Computed values

Task: estimate the r²SCAN result for an Y dopant on a La site (YLa) in LaPd7 [Fm-3m] (1 in every 4 substituted).
Answer: lattice parameter a 8.071 Å, avg. dopant–NN distance (12 neighbors) 2.822 Å and volumetric strain based on volume per atom -0.970 %

Task: estimate the PBEsol result for W3Mo2Ni [Amm2].
Answer: electronic DOS in a window of about ±0.2 eV centered on the Fermi energy 0.833 states/eV per atom, polycrystalline shear modulus in the Voigt-Reuss-Hill approximation 93.01 GPa, polycrystalline Young's modulus (Hill) 251.7 GPa, νH 0.353, polycrystalline longitudinal elastic wave velocity vl 5.221 km/s and transverse acoustic velocity vT in polycrystalline form 2.489 km/s

Task: estimate the HISS result for the Cd2Zn3S2Se3(11-20) surface [R3m] (slab thickness = 8.0 Å).
Answer: electron affinity 3.63 eV

Task: estimate the PBEsol+D3(BJ) result for the K2HOCl(100) surface [P21/m] (slab thickness = 12.1 Å) (remark: doubtful: it includes the strain energy of another functional's geometry).
Answer: surface energy per unit area 0.35 J/m2